DFT results

With transition-state theory on RPBE//r2SCAN+rVV10, we obtain for the reaction Ta-N-H* + AlCl3 → Ta-N-AlCl2* + HCl (next cycle's ligand exchange; following N-H* + TaCl5 → N-TaCl4* + HCl and then N-TaCl4* + NH3 → N-TaCl3(NH2)* + HCl and then N-TaCl3(NH2)* + NH3 → N-TaCl2(NH2)2* + HCl and then N-TaCl2(NH2)2* + NH3 → N-TaCl(NH2)3* + HCl and then N-TaCl(NH2)3* + NH3 → N-Ta(NH2)4* + HCl; the grafted Ta is bonded to one NH of the surface) on β-Si3N4(0001) with 6.0 NH2 and 6.0 NH per nm² (1.50 nm² cell) (remark: r2SCAN+rVV10 missed its lab check on barriers; a higher saddle may lie on the way; a lower path may exist; the products lie above the transition state) a base-10 logarithm of the rate constant (in s⁻¹) for surmounting the barrier from an intermediate at 100 °C of -5.2, a base-10 logarithm of the rate constant (in s⁻¹) for surmounting the barrier from an intermediate at 200 °C of -1.4, a base-10 logarithm of the rate constant (in s⁻¹) for surmounting the barrier from an intermediate at 300 °C of 1.1 and a base-10 logarithm of the rate constant (in s⁻¹) for surmounting the barrier from an intermediate at 400 °C of 2.8.

Calculations on the ligand transfer F* + SiCl2(CH3)2 → Cl* + SiFCl(CH3)2, which hands Cl to a top Ga atom (originally bonded to 3 N and 3 F) on (0001) surface of GaN with an F : top-Ga ratio of 3 : 4 (1.40 nm² surface cell) with transition-state theory on RPBE//r2SCAN+rVV10 (remark: r2SCAN+rVV10 missed its lab check on barriers; a higher saddle may lie on the way; other bonds change too; the polar slab has an unscreened field) yield a log10 of the first-order rate constant in s⁻¹ for reaction of the adsorbed reactant at 150 °C of 8.5.

Calculations on the reaction CH3* + H* → CH4(g) (recombinative desorption) at the two atoms of one dimer (Si-CH3 and Si-H) on otherwise H-passivated 3C-SiC(001)-2×1 (1.52 nm² surface cell) with transition-state theory on HSE06-D3(BJ)//r2SCAN+rVV10 (remark: r2SCAN+rVV10 missed its lab check on barriers; a higher saddle may lie on the way; other bonds change too) yield a decadic logarithm of the kinetic constant for passing over the barrier, k in s⁻¹, at 1100 °C of 1.0, a decadic logarithm of the kinetic constant for passing over the barrier, k in s⁻¹, at 1350 °C of 3.0 and a decadic logarithm of the kinetic constant for passing over the barrier, k in s⁻¹, at 1600 °C of 4.5.

Calculations on the reaction Al(CH3)2* → AlCH3* + CH3* (decomposition of an adsorbed fragment; the group's CH3 moves to a surface In atom that is bonded to its site, and its Al atom bonds to a surface As atom that is two bonds from its site) at two bonded surface atoms (In-CH3 and As-Al(CH3)2) on InAs (110) surface, otherwise clean (1.57 nm² surface cell) with transition-state theory on r2SCAN+rVV10 (remark: this method missed its lab check on barriers; the surface rearranged as it relaxed) yield a log10 k (s⁻¹) for barrier crossing from the initial state of the path, 400 °C of 6.0, a log10 k (s⁻¹) for barrier crossing from the initial state of the path, 550 °C of 7.2 and a log10 k (s⁻¹) for barrier crossing from the initial state of the path, 700 °C of 8.0.

Calculations on the reaction ZnEt2 → ZnEt* + Et* (dissociative adsorption) on clean m-HfO₂(1̄11) (1.31 nm² supercell) with transition-state theory on r2SCAN+rVV10 (remark: this method missed its lab check on barriers; a higher saddle may lie on the way; a lower path may exist) yield a log10 of the first-order rate constant in s⁻¹ for barrier crossing from the adsorbed state at 100 °C of 2.5, a log10 of the first-order rate constant in s⁻¹ for barrier crossing from the adsorbed state at 200 °C of 4.6, a log10 of the first-order rate constant in s⁻¹ for barrier crossing from the adsorbed state at 300 °C of 6.0 and a log10 of the first-order rate constant in s⁻¹ for barrier crossing from the adsorbed state at 400 °C of 6.9.

Calculations on the reaction H* + H* → H2(g) (recombinative desorption) at neighbouring atoms of two dimers in one row (Si-H and Si-H) on H-covered Si0.25Ge0.75(001)-2×1, strained to the lattice of Si (−3.0%) (2.36 nm² supercell) with transition-state theory on rev-vdW-DF2//r2SCAN+rVV10 (remark: r2SCAN+rVV10 missed its lab check on barriers; its electronic state is in doubt; one random arrangement of the alloy) yield a barrier-crossing rate constant at 300 °C expressed as log10(k/s⁻¹) of -3.9, a barrier-crossing rate constant at 400 °C expressed as log10(k/s⁻¹) of -1.2 and a barrier-crossing rate constant at 500 °C expressed as log10(k/s⁻¹) of 0.9.

Calculations on the reaction O-H* + ZnEt2 → O-ZnEt* + C2H6 (first ligand exchange) on hydroxylated rutile SnO2(110), with 4.7 terminal OH and 4.7 bridging OH per nm² (1.29 nm² cell) with transition-state theory on RPBE//r2SCAN+rVV10 (remark: r2SCAN+rVV10 missed its lab check on barriers; charge probably enters the slab's conduction band, so it's sensitive to the k-mesh and method; sensitive to the slab's thickness; the path was followed in a higher electronic state; the surface has already gained unpaired spins) yield a log₁₀ of the first-order rate constant for reaction from the adsorbed state, in s⁻¹, at 100 °C of 0.0, a log₁₀ of the first-order rate constant for reaction from the adsorbed state, in s⁻¹, at 200 °C of 2.7 and a log₁₀ of the first-order rate constant for reaction from the adsorbed state, in s⁻¹, at 300 °C of 4.4.

With transition-state theory on rev-vdW-DF2//r2SCAN+rVV10, we obtain for the reaction O-Sn(OMe)3* + H2O → O-Sn(OH)(OMe)2* + MeOH (co-reactant's ligand exchange; following O-H* + Sn(OMe)4 → O-Sn(OMe)3* + MeOH; the grafted Sn is bonded to one O and one OH of the surface) on α-cristobalite SiO₂(101) with a single-silanol density of 4.9 nm⁻² (1.63 nm² supercell) (remark: r2SCAN+rVV10 missed its lab check on barriers; the products lie above the transition state) a log10 of the first-order rate constant in s⁻¹ for barrier crossing from the adsorbed state at 100 °C of 8.8, a log10 of the first-order rate constant in s⁻¹ for barrier crossing from the adsorbed state at 200 °C of 9.7, a log10 of the first-order rate constant in s⁻¹ for barrier crossing from the adsorbed state at 300 °C of 10.3 and a log10 of the first-order rate constant in s⁻¹ for barrier crossing from the adsorbed state at 400 °C of 10.8.

With transition-state theory on RPBE//r2SCAN+rVV10, we obtain for the etch step *TiCl2 + *Cl → TiCl3(g) (the Ti is an adatom, and takes Cl from the terrace) on Ti(0001) + 3.4 Cl nm⁻² (terrace) (1.19 nm² surface cell) (remark: not checked against measurements; its electronic state is in doubt; r2SCAN+rVV10's magnetism here may be an artefact; the products lie above the transition state) a lg(k/s⁻¹) at 25 °C, reactant state an intermediate of 4.1, a lg(k/s⁻¹) at 250 °C, reactant state an intermediate of 8.0 and a lg(k/s⁻¹) at 600 °C, reactant state an intermediate of 10.1.

With transition-state theory on RPBE//r2SCAN+rVV10, we obtain for the reaction SiH2(g) + Cl* → SiH2Cl* (insertion in a surface bond) at a surface Sn atom next to Ge on chlorine-passivated germanium (001) surface with 2×1 periodicity (2.56 nm² surface cell) (remark: not checked against measurements; a lower path may exist) a log₁₀ of the first-order rate constant for reaction from the adsorbed state, in s⁻¹, at 300 °C of 9.2, a log₁₀ of the first-order rate constant for reaction from the adsorbed state, in s⁻¹, at 400 °C of 9.7 and a log₁₀ of the first-order rate constant for reaction from the adsorbed state, in s⁻¹, at 500 °C of 10.0.

With transition-state theory on rev-vdW-DF2//r2SCAN+rVV10, we obtain for the ligand transfer F* + SiHCl(CH3)2 → H* + SiFCl(CH3)2, which hands H to a top In atom (originally bonded to 3 O and 3 F) on fluorinated bixbyite In2O3(111), with 3.4 F per nm² (1.78 nm² cell) (remark: r2SCAN+rVV10 missed its lab check on barriers; the reagent may bind far more strongly at the surface's O) a log10 of the first-order rate constant in s⁻¹ for reaction of the adsorbed reactant at 150 °C of 2.2, a log10 of the first-order rate constant in s⁻¹ for reaction of the adsorbed reactant at 250 °C of 4.1 and a log10 of the first-order rate constant in s⁻¹ for reaction of the adsorbed reactant at 350 °C of 5.5.

Calculations on the reaction Ga(C2H5)3(g) → Ga(C2H5)2* + C2H5* (dissociative adsorption; Ga(C2H5)2 goes to the N atom and C2H5 to the Al atom) at two bonded surface atoms (bare Al and bare N) on clean AlN(11-20) (1.07 nm² cell) with transition-state theory on r2SCAN+rVV10 (remark: this method missed its lab check on barriers; a lower path may exist) yield a log10 of the first-order rate constant in s⁻¹ for barrier crossing from the adsorbed state at 1100 °C of 11.1, a log10 of the first-order rate constant in s⁻¹ for barrier crossing from the adsorbed state at 1350 °C of 11.4 and a log10 of the first-order rate constant in s⁻¹ for barrier crossing from the adsorbed state at 1600 °C of 11.6.

Calculations on the reaction InMe2* → InMe* + Me* (further dissociation; following InMe3 → InMe2* + Me*; the grafted In is bonded to two O of the surface) on bare wurtzite ZnO(10-10) (1.34 nm² cell) with transition-state theory on r2SCAN+rVV10 (remark: not checked against measurements) yield a decadic logarithm of the kinetic constant for passing over the barrier, k in s⁻¹, at 100 °C of 3.1, a decadic logarithm of the kinetic constant for passing over the barrier, k in s⁻¹, at 200 °C of 5.3, a decadic logarithm of the kinetic constant for passing over the barrier, k in s⁻¹, at 300 °C of 6.8 and a decadic logarithm of the kinetic constant for passing over the barrier, k in s⁻¹, at 400 °C of 7.8.

Calculations on the reaction AsH2C(CH3)3(g) + CH3* → AsHC(CH3)3* + CH4(g) (exchange with a surface group; the molecule's H atom bonds to the surface group's C atom, and the rest of the molecule stays on the surface) at a surface Ga atom at the trench's edge on otherwise clean GaAs(001)-β2(2×4) (a neighbouring As bears H, 2.55 nm² cell) with transition-state theory on rev-vdW-DF2//r2SCAN+rVV10 (remark: not checked against measurements) yield a log₁₀ of the first-order rate constant for reaction from the adsorbed state, in s⁻¹, at 400 °C of 2.2, a log₁₀ of the first-order rate constant for reaction from the adsorbed state, in s⁻¹, at 550 °C of 4.1 and a log₁₀ of the first-order rate constant for reaction from the adsorbed state, in s⁻¹, at 700 °C of 5.4.

With transition-state theory on rev-vdW-DF2//r2SCAN+rVV10, we obtain for the reaction O-GaMe2* + H2O2 → O-GaMe(OMe)* + H2O (oxidant's insertion; following O-H* + GaMe3 → O-GaMe2* + CH4; the grafted Ga is bonded to one O and one OH of the surface) on hydroxylated beta-Ga₂O₃ (010) surface with 5.8 terminal and 5.8 bridging OH groups per square nanometre (1.37 nm² surface cell) (remark: not checked against measurements) a log₁₀ of the first-order rate constant for reaction from the adsorbed state, in s⁻¹, at 300 °C of 5.8 and a log₁₀ of the first-order rate constant for reaction from the adsorbed state, in s⁻¹, at 400 °C of 6.9.

Calculations on the ligand transfer F* + TiCl4 → Cl* + TiFCl3, which hands Cl to a top La atom (originally bonded to 9 F; already with 1 Cl in place of as many F) on LaF₃(0001) (1.33 nm² surface cell) with transition-state theory on HSE06-D3(BJ)//r2SCAN+rVV10 (remark: r2SCAN+rVV10 missed its lab check on barriers; a lower path may exist; other bonds change too; the products lie above the transition state) yield a log10 of the first-order rate constant in s⁻¹ for reaction of the adsorbed reactant at 150 °C of 6.9, a log10 of the first-order rate constant in s⁻¹ for reaction of the adsorbed reactant at 250 °C of 7.9 and a log10 of the first-order rate constant in s⁻¹ for reaction of the adsorbed reactant at 350 °C of 8.6.

Calculations on the reaction O-H* + Ti(NMe2)4 → O-Ti(NMe2)3* + HNMe2 (first ligand exchange) on hydroxylated m-ZrO₂(1̄11) (2.3 terminal OH, 2.3 bridging OH and 2.3 H₂O per nm²) (1.33 nm² surface cell) with transition-state theory on HSE06-D3(BJ)//r2SCAN+rVV10 (remark: r2SCAN+rVV10 missed its lab check on barriers; a barrierless path may exist; a lower path may exist) yield a log₁₀ of the first-order rate constant for reaction from the adsorbed state, in s⁻¹, at 100 °C of 10.7, a log₁₀ of the first-order rate constant for reaction from the adsorbed state, in s⁻¹, at 200 °C of 11.0, a log₁₀ of the first-order rate constant for reaction from the adsorbed state, in s⁻¹, at 300 °C of 11.3 and a log₁₀ of the first-order rate constant for reaction from the adsorbed state, in s⁻¹, at 400 °C of 11.5.

With transition-state theory on rev-vdW-DF2//r2SCAN+rVV10, we obtain for the etch step *GaCl2 + Cl2(g) → *GaCl2-Cl + Cl (on 1 P), where Cl is shared with Ga (Cl2 splitting its Cl-Cl bond; once the site has reacted with 2 Cl2) on bare GaP(110) (1.25 nm² cell) (remark: not checked against measurements; a barrierless path may exist; a higher saddle may lie on the way; a lower path may exist; the molecule first splits at other atoms; the saddle covers only a later part of the step) a log₁₀ k at 25 °C (barrier crossing from the start of the path, k in s⁻¹) of 7.6, a log₁₀ k at 250 °C (barrier crossing from the start of the path, k in s⁻¹) of 9.7 and a log₁₀ k at 600 °C (barrier crossing from the start of the path, k in s⁻¹) of 10.8.

With transition-state theory on r2SCAN+rVV10, we obtain for the reaction H* + H* → H2(g) (recombinative desorption) at two neighbouring top atoms (Ga-H and Ga-H) on H-covered Al0.5Ga0.5N(0001) (H on three top atoms in four, 1.02 nm² cell) (remark: this method missed its lab check on barriers; one random arrangement of the alloy) a barrier-crossing rate constant at 700 °C expressed as log10(k/s⁻¹) of 1.7, a barrier-crossing rate constant at 900 °C expressed as log10(k/s⁻¹) of 3.9 and a barrier-crossing rate constant at 1100 °C expressed as log10(k/s⁻¹) of 5.5.

With transition-state theory on HSE06-D3(BJ)//r2SCAN+rVV10, we obtain for the ligand transfer F* + AlCl3 → Cl* + AlFCl2, which hands Cl to the added Al atom (originally bonded to 5 F) on α-AlF₃(011̄2) with one extra AlF₃ formula unit (1.92 nm² surface cell) (remark: r2SCAN+rVV10 missed its lab check on barriers; a higher saddle may lie on the way; a lower path may exist; the barrier may be largely the molecule's release from another site; the products lie above the transition state) a log10 of the first-order rate constant in s⁻¹ for reaction of the adsorbed reactant at 150 °C of -8.6, a log10 of the first-order rate constant in s⁻¹ for reaction of the adsorbed reactant at 250 °C of -4.3 and a log10 of the first-order rate constant in s⁻¹ for reaction of the adsorbed reactant at 350 °C of -1.4.

Calculations on the etch step (*Ge)2(*GeH)Si(OH) + HF(g) + HF(g) → (*Ge)(*GeH)SiF(OH) + *GeH + HF(g) (HF breaking the Si-Ge back bond, with a second HF as the proton's relay) on Si₀.₅Ge₀.₅(100) surface with OH on the Si atom and H on the Ge atom of every dimer, on alternating sides of the dimer row (reacting Si: initial d(Si-O) = 1.66 Å, d(Si-Ge) = 2.39, 2.39, 2.46 Å, 2.39 Å bond broken, 1.22 nm² supercell) with transition-state theory on HSE06-D3(BJ)//r2SCAN+rVV10 with a ωB97M-V cluster correction (remark: r2SCAN+rVV10 missed its lab check on barriers; one random arrangement of the alloy) yield a base-10 logarithm of the first-order rate constant in s⁻¹ for reaction of the adsorbed reactant at 25 °C of -14.2, a base-10 logarithm of the first-order rate constant in s⁻¹ for reaction of the adsorbed reactant at 250 °C of -2.7 and a base-10 logarithm of the first-order rate constant in s⁻¹ for reaction of the adsorbed reactant at 600 °C of 3.5.

Calculations on the reaction OH* + NH3 → NH2* + H2O (surface group's replacement) on hydroxylated anatase TiO2(001), with 4.7 terminal OH per nm² (1.28 nm² cell) with transition-state theory on r2SCAN+rVV10 (remark: not checked against measurements; a barrierless path may exist; the barrier may be largely the molecule's release from another site; the products lie above the transition state) yield a log₁₀ of the first-order rate constant for reaction from the adsorbed state, in s⁻¹, at 300 °C of 3.2 and a log₁₀ of the first-order rate constant for reaction from the adsorbed state, in s⁻¹, at 400 °C of 4.6.

With transition-state theory on RPBE//r2SCAN+rVV10, we obtain for the reaction O-Hf(NEtMe)3* + H2O → O-Hf(NEtMe)2(OH)* + HNEtMe (co-reactant's ligand exchange; following O-H* + Hf(NEtMe)4 → O-Hf(NEtMe)3* + HNEtMe; the grafted Hf is bonded to two O of the surface) on amorphous InGaZnO4 with 6.9 OH per nm² (1.16 nm² cell) (remark: r2SCAN+rVV10 missed its lab check on barriers; one patch of a glass that a learned potential made; the reference surface relaxed to a lower form) a log₁₀ of the first-order rate constant for reaction from the adsorbed state, in s⁻¹, at 400 °C of 9.0.

With transition-state theory on RPBE//r2SCAN+rVV10, we obtain for the etch step *TaBr + *Br → TaBr2(g) (the Ta is an adatom, and takes Br from the terrace) on Ta(110) + 0.8 Br nm⁻² (terrace) (1.23 nm² surface cell) (remark: not checked against measurements; its electronic state is in doubt; the products lie above the transition state) a decimal logarithm of the rate constant for surmounting the barrier (s⁻¹) at T = 25 °C of 3.3, a decimal logarithm of the rate constant for surmounting the barrier (s⁻¹) at T = 250 °C of 7.3 and a decimal logarithm of the rate constant for surmounting the barrier (s⁻¹) at T = 600 °C of 9.4.